crystal, system, functional, remark, quadrupole coupling C_Q of ¹⁷O [MHz]
low-density a-InGaZnO4 model with ρ = 5.24 g·cm⁻³, "O atom (bonded to 1 Ga and 2 Zn at 1.81 to 1.93 Å), defect-free quenched configuration #6", HSE06 on r2SCAN geometries, such values missed their lab check; a learned potential made the glass, 5.01